First-principles data

1. SrCu2SiS4 (space group I-42m), +3.6% biaxial strain in the (001) plane: HISS lowest optical phonon at the zone centre (negative if imaginary) 38.74 cm⁻¹
2. rhombohedral CF2Sc2 (space group R-3m): mTASK (remark: doubtful) electron effective mass 0.74 m_e
3. NaClF2 (space group P63/mmc): DFT (r2SCAN) formation energy -1.7 eV/atom
4. orthorhombic SiZn4 (space group Cmmm): hybrid DFT (HSE06) volume 17 Å³/atom